When TaTiO₄ [Cmmm] (on the lattice of TiVO4) is calculated with DFT (PBE), the nearest-neighbor distance averaged over all atoms is 1.936 angstrom and the ⟨dNN⟩ (Ta site, 6-fold coordination) is 1.984 angstrom.
When ordered Si₀.₅Ge₀.₅ [P3̄m1] (+2.4% biaxial strain in the (11-20) plane, other dimensions held) is calculated with DFT (PBE), the nearest-neighbor distance averaged over all atoms is 2.455 angstrom, the smallest first-neighbour distance of silicon is 2.430 angstrom and the maximum first-shell Si–neighbour separation r_max is 2.494 angstrom.
When ordered Hf₂.₅Zr₂.₅Pt₃ [Amm2] (+1.5% biaxial strain in the (001) plane, other dimensions held) is calculated with DFT (r2SCAN), the nearest-neighbor distance averaged over all atoms is 2.788 angstrom, the smallest first-neighbour distance of zirconium is 2.705 angstrom and the maximum first-shell Zr–neighbour separation r_max is 3.484 angstrom.
When Fe₂O₃ [R3̄c] (-3% uniaxial strain along [0001], other dimensions held) is calculated with DFT (PBE), the nearest-neighbor distance averaged over all atoms is 1.878 angstrom, the smallest first-neighbour distance of iron is 1.878 angstrom and the maximum first-shell Fe–neighbour separation r_max is 1.950 angstrom.
When tetragonal BaO₂ [I4/mmm] (+1.6% biaxial strain in the (100) plane, other dimensions held) is calculated with DFT (PBEsol), the nearest-neighbor distance averaged over all atoms is 1.885 angstrom, the smallest first-neighbour distance of oxygen is 1.483 angstrom and the maximum first-shell O–neighbour separation r_max is 1.483 angstrom.
We ran DFT (PBEsol) on a 2D sheet of TiOCl and found that its nearest-neighbor distance averaged over all atoms is 2.125 angstrom, its thickness d from the bottommost to the topmost atom is 4.918 angstrom, its cell length a is 3.214 angstrom, its lattice parameter b is 3.977 angstrom and its ⟨dNN⟩ (Ti site, 4-fold coordination) is 2.025 angstrom.
We ran DFT (PBE) on Fe₄NiMgO₈ [R3m] (+1.12% shear strain between [11-20] and [0001]) and found that its nearest-neighbor distance averaged over all atoms is 1.953 angstrom, its smallest first-neighbour distance of oxygen is 1.896 angstrom and its maximum first-shell O–neighbour separation r_max is 2.102 angstrom.
We ran DFT (PBEsol) on AlGa₂P₃ [I4̄m2] (on the lattice of Ga2AlAs3) and found that its nearest-neighbor distance averaged over all atoms is 2.454 angstrom and its ⟨dNN⟩ (P site, 4-fold coordination) is 2.455 angstrom.
When Hg3SnS2Te2 [P4/mmm] (on the lattice of Pb3SnS2Te2) is calculated with DFT (r2SCAN), the nearest-neighbor distance averaged over all atoms is 2.902 angstrom and the ⟨dNN⟩ (Hg site, 6-fold coordination) is 3.110 angstrom.
We ran DFT (PBEsol) on a 2D sheet of VHfTe₄ and found that its nearest-neighbor distance averaged over all atoms is 2.745 angstrom, its thickness d from the bottommost to the topmost atom is 3.617 angstrom, its cell length a is 3.721 angstrom, its lattice parameter b is 6.401 angstrom and its ⟨dNN⟩ (Te site, 3-fold coordination) is 2.778 angstrom.
When a 2D sheet of TiSTe (+1% uniaxial strain along a shortest lattice vector) is calculated with DFT (r2SCAN), the nearest-neighbor distance averaged over all atoms is 2.533 angstrom, the thickness d from the bottommost to the topmost atom is 3.052 angstrom, the smallest first-neighbour distance of sulfur is 2.402 angstrom, the maximum first-shell S–neighbour separation r_max is 2.409 angstrom and the lateral strain ε_lat (in-plane) is -0.251 %.
When a 2D sheet of ordered NbSe₁.₅S₀.₅ is calculated with DFT (PBE), the nearest-neighbor distance averaged over all atoms is 2.538 angstrom, the thickness d from the bottommost to the topmost atom is 3.418 angstrom, the cell length a is 3.439 angstrom, the lattice parameter b is 5.970 angstrom and the ⟨dNN⟩ (Nb site, 6-fold coordination) is 2.583 angstrom.